Computed values

RPBE+D3 run on zinc blende cadmium telluride [F-43m, cubic], substitutional indium on the cadmium site, 1 in every 16 substituted (remark: doubtful) finished: net spin magnetisation per cell = 0.482 μB, maximum site-projected spin moment = 0.080 μB
DFT-PBE run on PZT 50/50 [Pm, monoclinic], substitutional nitrogen on the oxygen site (next to 1 Zr), 1 in every 18 substituted finished: net spin magnetisation per cell = 1 μB, maximum site-projected spin moment = 0.484 μB
DFT-r2SCAN run on La4HfZr3O14 [R-3m], H substituting for O (next to 2 Zr), 1 in 28 finished: net spin magnetisation per cell = 1 μB, maximum site-projected spin moment = 0.090 μB
DFT (LDA) run on B2S2Te [I41md, tetragonal], substitutional arsenic on the sulfur site, 1 in every 12 substituted (remark: doubtful) finished: net spin magnetisation per cell = 0.032 μB, maximum site-projected spin moment = 0.008 μB
DFT (LDA) run on ZrTi2S6 [P-3m1], Br substituting for S (site 2 of 3), 16.7% Br (remark: doubtful) finished: net spin magnetisation per cell = 0.000 μB, maximum site-projected spin moment = 0.000 μB
DFT-PBE run on Pb2HfTiO6 [Pmm2, orthorhombic], substitutional fluorine on the oxygen site (next to 1 Hf), x_F = 8.33% (remark: doubtful) finished: net spin magnetisation per cell = 0.001 μB, maximum site-projected spin moment = 0.001 μB
PBE0 run on Zn2HgSeTe2 [P3m1], Mn substituting for Zn (next to 3 Se and 1 Te), 1 in 8 (remark: doubtful) finished: net spin magnetisation per cell = 5 μB, maximum site-projected spin moment = 4.470 μB
DFT (LDA) run on O3-type NaCrS2 [R-3m], neutral Cr vacancy, 28-atom cell finished: net spin magnetisation per cell = 15 μB, maximum site-projected spin moment = 2.565 μB
LAK run on InAl5N6 [R3, rhombohedral], neutral aluminum vacancy (site 2 of 3), 24-atom supercell finished: net spin magnetisation per cell = 3 μB, maximum site-projected spin moment = 0.599 μB
DFT-PBE run on Cd2ZnS3 [P3m1], P substituting for S (site 6 of 6), 16.7% P (remark: doubtful) finished: net spin magnetisation per cell = 0.176 μB, maximum site-projected spin moment = 0.057 μB
WC run on GaAl5N6 [P31m, trigonal], substitutional carbon on the nitrogen site (site 2 of 3), x_C = 16.7% finished: net spin magnetisation per cell = 0.999 μB, maximum site-projected spin moment = 0.306 μB
revTPSS run on Al4AsSb3 [Cm, monoclinic], neutral arsenic vacancy, 32-atom supercell (remark: doubtful: the moment doesn't fit the electron count, so bands are partly filled on this k-mesh) finished: net spin magnetisation per cell = 0.831 μB, maximum site-projected spin moment = 0.057 μB
PW91 run on KCuO [I4/mmm, tetragonal], neutral copper vacancy, 36-atom supercell finished: net spin magnetisation per cell = 0.966 μB, maximum site-projected spin moment = 0.178 μB
DFT-PBEsol run on phenacite-type germanium nitride, neutral nitrogen vacancy (site 1 of 2), 28-atom supercell (remark: doubtful) finished: net spin magnetisation per cell = 0.481 μB, maximum site-projected spin moment = 0.053 μB
DFT-PBEsol run on antifluorite magnesium germanide [Fm-3m, cubic], neutral boron interstitial defect, 24-atom supercell (remark: doubtful) finished: net spin magnetisation per cell = 0.095 μB, maximum site-projected spin moment = 0.019 μB
DFT (LDA) run on CdZn3S4 [P3m1], Sb substituting for Cd, 1 in 4 (remark: doubtful: the moment doesn't fit the electron count, so bands are partly filled on this k-mesh) finished: net spin magnetisation per cell = 0.888 μB, maximum site-projected spin moment = 0.164 μB
LAK run on H2MnO2 [C2/m, monoclinic], substitutional nickel on the manganese site, 1 in every 6 substituted finished: net spin magnetisation per cell = 3 μB, maximum site-projected spin moment = 4.553 μB
PBE0 run on 2H-SiC [P63mc], In substituting for Si, 1 in 18 (remark: doubtful) finished: net spin magnetisation per cell = 0.491 μB, maximum site-projected spin moment = 0.061 μB
PBE+D3 run on Cd3SeTe2 [P3m1, trigonal], neutral cadmium vacancy (next to 3 Se and 1 Te), 24-atom supercell (remark: doubtful: the moment doesn't fit the electron count, so bands are partly filled on this k-mesh) finished: net spin magnetisation per cell = 0.846 μB, maximum site-projected spin moment = 0.148 μB
DFT-PBE run on Na2MnZnSb2 [P-4m2], neutral Zn vacancy, 24-atom cell finished: net spin magnetisation per cell = 0.001 μB, maximum site-projected spin moment = 3.699 μB
DFT-PBE run on Fe2Ga3Al3 [P2/m, monoclinic], substitutional germanium on the gallium site (site 2 of 3), 1 in every 12 substituted (remark: doubtful: the moment doesn't fit the electron count, so bands are partly filled on this k-mesh) finished: net spin magnetisation per cell = 0.711 μB, maximum site-projected spin moment = 0.111 μB
DFT-r2SCAN run on Mg3NiF8 [P2/m, monoclinic], neutral hydrogen interstitial defect, 24-atom supercell finished: net spin magnetisation per cell = 3 μB, maximum site-projected spin moment = 1.442 μB
DFT-PBE run on Na5LiF6 [P-3m1], neutral F vacancy (site 2 of 3), 36-atom cell (remark: doubtful) finished: net spin magnetisation per cell = 0.925 μB
r²SCAN+D3(BJ) run on TiSn2S4Se2 [P3m1], neutral Ti interstitial, 36-atom cell (remark: doubtful: the moment doesn't fit the electron count, so bands are partly filled on this k-mesh) finished: net spin magnetisation per cell = 0.624 μB, maximum site-projected spin moment = 0.197 μB
DFT-PBE run on MgScAlO4 [R3m], neutral Al vacancy, 28-atom cell finished: net spin magnetisation per cell = 3 μB, maximum site-projected spin moment = 0.428 μB
DFT-PBE run on α-cristobalite silica, neutral silicon vacancy, 24-atom supercell finished: net spin magnetisation per cell = 4 μB, maximum site-projected spin moment = 0.565 μB
MS2 run on Rb3TaO8 [I-42m, tetragonal], neutral rubidium vacancy (12-fold site), 24-atom supercell finished: net spin magnetisation per cell = 1 μB, maximum site-projected spin moment = 0.082 μB
revPBE run on 2-MnP4 [P-1], Fe substituting for Mn, 25% Fe finished: net spin magnetisation per cell = 0.956 μB, maximum site-projected spin moment = 0.658 μB
DFT-r2SCAN run on monoclinic tungsten trioxide [P21/c, monoclinic], neutral oxygen vacancy (site 2 of 6), 32-atom supercell (remark: doubtful: the moment doesn't fit the electron count, so bands are partly filled on this k-mesh) finished: net spin magnetisation per cell = 0.889 μB, maximum site-projected spin moment = 0.183 μB
DFT-PBE run on HfWO5 [Pmm2, orthorhombic], substitutional nitrogen on the oxygen site (site 3 of 6), x_N = 5% finished: net spin magnetisation per cell = 0.996 μB, maximum site-projected spin moment = 0.104 μB
DFT-PBE run on H2InCrO4 [Pm, monoclinic], substitutional mercury on the indium site, 1 in every 4 substituted finished: net spin magnetisation per cell = 11 μB, maximum site-projected spin moment = 2.685 μB
DFT (LDA) run on GaAl3P2As2 [Pm], Sn substituting for Ga, 1 in 4 (remark: doubtful) finished: net spin magnetisation per cell = 0.000 μB, maximum site-projected spin moment = 0.000 μB